| Compound | Case | Functional | Remark | Dopant or impurity segregation energy, bulk Cu substitutional site as zero (negative if trapped) [eV] |
|---|---|---|---|---|
| Mn at the fcc Cu Σ9 (114)[1-10] symmetric tilt GB | substitutional for Cu in the GB plane, 1.08 nm² per solute | DFT (r2SCAN) | this method missed its lab check | 0.03 |